Computed values

monoclinic ZrO2 in P21/c, La on Zr's site next to Ta on Zr's site, charge 0, atom: O with 1 Ta at 1.96 Å and 2 Zr at 2.16 to 2.21 Å, 2.0 Å from the defect; PBEsol ΔSCF on r²SCAN geometries (remark: such values missed their lab check); O 1s BE shift referenced to the same crystallographic site in the pristine host 0.37 eV; ΔE$_{B}$(O 1s) relative to the perfect-crystal O site average 0.15 eV
wurtzite gallium nitride in P6$_{3}$mc, iridium at an interstitial site, charge 0, spin 1/2, about Cs symmetry, nucleus: Ga with 4 N at 1.95 to 1.99 Å and 1 Ir at 2.58 Å, 2.58 Å from the atom with the most spin, mean of 2 alike; HSE06 (remark: the isotropic part lacks core polarization); isotropic hf interaction constant a of ⁶⁹Ga -12.0 MHz; anisotropic part (A∥ − a$_{iso}$)/2 of the ⁶⁹Ga hyperfine interaction 0.61 MHz
monoclinic hafnia, hafnium-site aluminum neighboring hafnium-site indium, charge -1, spin 1/2, about C1 symmetry, nucleus: Hf with 7 O at 2.03 to 2.29 Å, 2.13 Å from the atom with the most spin; HSE06 (remark: this charge is never the stable one; the isotropic part lacks core polarization); ¹⁷⁷Hf HFC principal value A$_{ii}$ (lowest in magnitude) -22.7 MHz; intermediate-magnitude principal value of the ¹⁷⁷Hf hyperfine tensor -24.5 MHz; largest-magnitude principal value of the ¹⁷⁷Hf hyperfine tensor -25.2 MHz
elementary step CHOH* → CH* + OH* on RuAl(110) with mixed Al/Ru termination; rev-vdW-DF2 (remark: this method missed its lab check); activation energy (E$_{a}$) relative to the adsorbed reactant state 0.03 eV
cobalt disilicide (CoSi$_{2}$) in Fm-3m, chromium at an interstitial site; RPBE on r²SCAN geometries (remark: not checked against measurements); heat of solution of Cr from bulk chromium -0.45 eV
elementary step CH$_{3}$OH* → CH$_{2}$OH* + H* on Cl-covered Ir(111) with 7.8 preadsorbed Cl atoms per nm², 1.03 nm² cell; harmonic transition-state theory on RPBE//rev-vdW-DF2 (remark: the layer rearranges into a higher form than its reference, and a lower one may exist; the barrier may be too high, as the path starts above the reactants' lowest state; the search may have missed a lower arrangement of the layer); log10 k$_{b}$ (s⁻¹ per site, unit coverages) at 300 °C 11.3
a-SiO$_{2}$ (4.1 OH/nm²), band of the antisymmetric deformation of CH3 bonded to Si (4 modes per cell) at the reacting site after the step O-H* + SiMe3(NEt2) → O-SiMe2(NEt2)* + CH4, 1.5 nm² cell; PBEsol (remark: not checked against measurements; one small patch, and a learned potential made the glass; the product may have lower forms; rough, from few k-points); IR intensity per cell summed over both in-plane directions 10 km/mol
Ru(0001) slab with an ordered (2×2) overlayer of O adatoms in threefold hcp positions (¼ monolayer), surface Ru atom (bonded to H, O and 9 Ru; 1.2 Å below the adsorbate-free surface's top heavy atom; one of 2 alike) beside reacted SiH2(NEt2)2 (split into C8H20N2Si (on O and Ru) and 2 × H (on Ru)), coverage 0.57 per nm²; r²SCAN+rVV10 (remark: other products may be lower); r(Ru-H) 1.90 Å; r(Ru-O) 2.10 Å; smallest bond length d(Ru–Ru) 2.57 Å; d$_{max}$(Ru–Ru) 2.90 Å
cobalt (Co) in Fm-3m, Si impurity on the (111) surface, unreconstructed, with the B step (close-packed, with a triangular microfacet), on the vicinal (332) surface with terraces 11.3 Å wide, one Si per 7.3 Å of step, with Si as an adatom on the terrace, in an hcp hollow; PBEsol; atomic magnetic moment of silicon 0.1 μB
As dangling bond backed by one As atom, one Ga atom and one In atom near the Al$_{2}$O$_{3}$ interface with the As-terminated (001) face of In$_{0.5}$Ga$_{0.5}$As, 1.3 Å into the In0.5Ga0.5As from interface 1, the upper As-terminated (001) face of In0.5Ga0.5As against Al2O3, total charge 0, reaction: As• + NH3 → As-NH2 + H; HISS (remark: one path at one site in one model; the dangling bond's spin starts on another atom; the released atom ends up bonded, not free; an end point may not be fully relaxed; may include a change elsewhere in the stack; more than one step, with one saddle converged; the path dips below its end; not checked against measurements); reverse energy barrier 0.60 eV
β-Si$_{3}$N$_{4}$(0001) with 6.0 NH$_{2}$/nm² and 6.0 NH/nm², band of the antisymmetric N-H stretch of weakly hydrogen-bonded NH2 bonded to Hf and Si (the higher in wavenumber of 2 such; one mode per cell) at the reacting site after the step N-H* + N-Hf(NH2)3* → (N)2Hf(NH2)2* + NH3 (earlier: HfCl4 binds at N-H and loses Cl as HCl, then NH3 replaces the grafted group's Cl with NH2, releasing HCl (three times)), 1.5 nm² cell; r²SCAN+rVV10 (remark: the product may have lower forms); d$_{avg}$ of the bonds involved in the stretching mode 1.013 Å; longitudinal interatomic force constant (Cartesian IFC) of the bond 41.1 eV/Å²
non-crystalline In–Ga–Zn oxide with [In]:[Ga]:[Zn] = 10:1:1, In atom (neighbours O at 2.08, 2.10, 2.17, 2.19 and 2.23 Å; nearest metal Zn at 3.15 Å; 2.33 Å from the defect) at an O vacancy (charge +2; the missing O was bonded to 2 In and 1 Zn; nearest metals Zn at 1.9 Å, In at 2.2 Å, In at 2.3 Å, In at 3.2 Å and In at 3.5 Å); LAK on r²SCAN geometries (remark: such values missed their lab check, which had only other elements; a learned potential made the glass); ¹¹⁵In NMR quadrupolar coupling parameter C_Q 216 MHz; EFG tensor asymmetry 0.32
Rh(C$_{2}$H$_{4}$)$_{2}$(acac) + PH$_{3}$ → RhH(C$_{2}$H$_{4}$)$_{2}$(acac)(PH$_{2}$) (gas phase, oxidative addition), acac: acetylacetonate; ωB97M-V//ωB97X-D3(BJ) (remark: this method missed its lab check on transition metals' reaction enthalpies); ΔH$_{rxn}$ at 298 K 19.6 kJ/mol; ΔG of reaction at 100 °C and 1 bar 71.1 kJ/mol; ΔG of reaction at 200 °C and 1 bar 84.9 kJ/mol; ΔG of reaction at 300 °C and 1 bar 98.5 kJ/mol; ΔG of reaction at 400 °C and 1 bar 111.8 kJ/mol
zinc-blende CdTe in F-43m, Re on Cd's site, net spin 0 μB at charge +1 and 1 μB at charge 0, in a metastable form at charge 0; HSE06 (remark: a lower electronic state was found; such values missed their lab check); photoluminescence linewidth at 0 K for recombination of a valence-band hole with the defect in charge state 0 0.12 eV
amorphous Ga$_{2}$O$_{3}$, Ga atom (bonded to 4 O; to 5 O without the defect; 2.51 Å from the defect) at an O vacancy (charge 0; the missing O was bonded to 3 Ga; nearest metals Ga at 1.4 Å, Ga at 1.7 Å, Ga at 2.5 Å, Ga at 3.3 Å and Ga at 3.4 Å); r2SCAN (remark: not checked against measurements; a learned potential made the glass; with the core hole its sign may differ); Ga 1s binding energy shift without final-state effects, relative to the Ga average in the defect-free film 0.49 eV; initial-state Ga 1s core-level binding energy shift relative to the same atom in the defect-free structure 0.07 eV
P21/c Hf$_{0.5}$Zr$_{0.5}$O$_{2}$ with 6.25% of the cations replaced by Ba and 6.25% by W, stress-free, one quasi-random Hf14Zr14Ba2W2O64 cell; LDA; ε$_{r}$^S (static, mean) 23.0; smallest eigenvalue of the static ε$_{r}$ tensor at zero strain change 18.8; intermediate principal static dielectric constant at constant strain 23.4; highest principal component of the static clamped-strain permittivity 27.0